GFN1-xTB (tight binding) predicts that Ga₃P₂As (space group P3m1) has a Hill-averaged shear modulus G_H of 34.39 GPa, a Young's modulus (Voigt–Reuss–Hill average) of 87.70 GPa, a stiffness matrix element C11 of 115.7 GPa, a stiffness matrix element C12 of 45.39 GPa, a stiffness matrix element C13 of 34.47 GPa and a stiffness matrix element C33 of 124.9 GPa.

MACE-MPA-0 (machine-learned potential) gives Ti₃AlN₄ (space group R3̄m) a Hill-averaged shear modulus G_H of 147.9 GPa, a Young's modulus (Voigt–Reuss–Hill average) of 367.4 GPa, a stiffness matrix element C11 of 406.1 GPa, a stiffness matrix element C12 of 131.9 GPa, a stiffness matrix element C13 of 143.0 GPa and a stiffness matrix element C33 of 495.9 GPa.

PET-OMat-S (machine-learned potential) predicts that Fe₃Pd₂ (space group I4/mmm) has a Hill-averaged shear modulus G_H of 47.28 GPa, a Young's modulus (Voigt–Reuss–Hill average) of 128.9 GPa, a VRH Poisson's ratio of 0.363, a longitudinal sound velocity v_l (polycrystalline) of 4.832 km s⁻¹, an isotropic aggregate V_S of 2.240 km s⁻¹ and a Θ_D (elastic) of 316.2 K.

PET-OMat-S (machine-learned potential) gives TiTaAl₂ (space group P4/mmm) a Hill-averaged shear modulus G_H of 68.87 GPa, a Young's modulus (Voigt–Reuss–Hill average) of 175.4 GPa, a stiffness matrix element C11 of 262.6 GPa, a stiffness matrix element C12 of 42.04 GPa, a stiffness matrix element C13 of 97.33 GPa and a stiffness matrix element C33 of 167.4 GPa.

PET-OMat-S (machine-learned potential) predicts that La₂ScTiO₆ (space group Pm) has a Hill-averaged shear modulus G_H of 42.28 GPa, a Young's modulus (Voigt–Reuss–Hill average) of 109.9 GPa, a VRH Poisson's ratio of 0.299, a longitudinal sound velocity v_l (polycrystalline) of 5.497 km s⁻¹, an isotropic aggregate V_S of 2.942 km s⁻¹ and a Θ_D (elastic) of 389.3 K.

DFT (PBEsol) predicts that ordered GeSe₀.₅Te₀.₅ (space group P4/mmm) (external pressure of 1.5 GPa) has a Hill-averaged shear modulus G_H of 46.10 GPa, a Young's modulus (Voigt–Reuss–Hill average) of 112.2 GPa, a stiffness matrix element C11 of 125.0 GPa, a stiffness matrix element C12 of 69.13 GPa, a stiffness matrix element C13 of 2.93 GPa and a stiffness matrix element C33 of 194.4 GPa.

SevenNet-l3i5 (machine-learned potential) gives Al₂TaNbO₈ (space group Cm) a Hill-averaged shear modulus G_H of 71.75 GPa, a Young's modulus (Voigt–Reuss–Hill average) of 189.5 GPa, a VRH Poisson's ratio of 0.321, a longitudinal sound velocity v_l (polycrystalline) of 7.244 km s⁻¹, an isotropic aggregate V_S of 3.720 km s⁻¹ and a Θ_D (elastic) of 539.4 K.

PET-OMAD-S (machine-learned potential) predicts that CuAu-I ordered InGaAs2 (space group P-4m2) has a Hill-averaged shear modulus G_H of 28.84 GPa, a Young's modulus (Voigt–Reuss–Hill average) of 74.15 GPa, a ΔE relative to P3m1 of -12.46 meV per atom, a VRH Poisson's ratio of 0.286, a Vickers hardness H_V from an empirical formula of 4.354 GPa and a longitudinal sound velocity v_l (polycrystalline) of 4.196 km s⁻¹.

PET-OMat-S (machine-learned potential) predicts that Ti₄MoN₅ (space group R3̄m) has a Hill-averaged shear modulus G_H of 133.0 GPa, a Young's modulus (Voigt–Reuss–Hill average) of 345.2 GPa, a stiffness matrix element C11 of 447.7 GPa, a stiffness matrix element C12 of 175.2 GPa, a stiffness matrix element C13 of 224.0 GPa and a stiffness matrix element C33 of 422.1 GPa.

PET-OMAD-S (machine-learned potential) predicts that LuCu2Tl (space group Fm-3m) has a Hill-averaged shear modulus G_H of 30.80 GPa, a Young's modulus (Voigt–Reuss–Hill average) of 82.92 GPa, a stiffness matrix element C11 of 114.7 GPa, a stiffness matrix element C12 of 77.16 GPa, a stiffness matrix element C44 of 42.96 GPa and a VRH Poisson's ratio of 0.346.

PET-MAD-S 1.6 (machine-learned potential) gives rock-salt cadmium(II) telluride a Hill-averaged shear modulus G_H of 26.16 GPa, a Young's modulus (Voigt–Reuss–Hill average) of 66.84 GPa, an energy difference ΔE with respect to the wurtzite phase of 160.8 meV per atom, a VRH Poisson's ratio of 0.278, a longitudinal sound velocity v_l (polycrystalline) of 3.470 km s⁻¹ and an isotropic aggregate V_S of 1.925 km s⁻¹. When CdTe (F-43m) is measured, the shear modulus is 13.9 GPa (polycrystal) and the Poisson's ratio is 0.4. When CdTe (cubic, F-43m) is measured, the Young's modulus is 36.52 GPa. When CdTe (zincblende, F-43m) is measured, the longitudinal speed of sound is 3.35 km/s and the transverse speed of sound is 1.7 km/s (300 K).

PET-OMat-S (machine-learned potential) gives NiCu₂Ru (space group P4/mmm) a Hill-averaged shear modulus G_H of 52.70 GPa, a Young's modulus (Voigt–Reuss–Hill average) of 142.9 GPa, a stiffness matrix element C11 of 205.7 GPa, a stiffness matrix element C12 of 160.3 GPa, a stiffness matrix element C13 of 146.9 GPa and a stiffness matrix element C33 of 181.1 GPa.

CHGNet 0.3.0 (machine-learned potential) gives caesium germanium chloride (space group Pm3̄m) (in the CsGeBr₃ lattice) a Hill-averaged shear modulus G_H of 9.86 GPa, a Young's modulus (Voigt–Reuss–Hill average) of 25.62 GPa, a stiffness matrix element C11 of 43.23 GPa, a stiffness matrix element C12 of 10.36 GPa, a stiffness matrix element C44 of 6.91 GPa and a VRH Poisson's ratio of 0.300.

DFT (PBEsol) predicts that CaCdAsBr (space group P-6m2) (on the lattice of CaCdAsCl) has a Hill-averaged shear modulus G_H of 7.54 GPa, a Young's modulus (Voigt–Reuss–Hill average) of 21.58 GPa, a stiffness matrix element C11 of 77.29 GPa, a stiffness matrix element C12 of 76.11 GPa, a stiffness matrix element C13 of 13.97 GPa and a stiffness matrix element C33 of 109.2 GPa.

revPBE predicts that HgZnSTe (space group P3m1) has a Hill-averaged shear modulus G_H of 16.80 GPa, a Young's modulus (Voigt–Reuss–Hill average) of 44.72 GPa, a stiffness matrix element C11 of 67.82 GPa, a stiffness matrix element C12 of 35.36 GPa, a stiffness matrix element C13 of 28.13 GPa and a stiffness matrix element C33 of 78.08 GPa.

PET-OMat-S (machine-learned potential) predicts that Zr₂WPtSi₄ (space group Pm) has a Hill-averaged shear modulus G_H of 58.75 GPa and a Young's modulus (Voigt–Reuss–Hill average) of 156.1 GPa.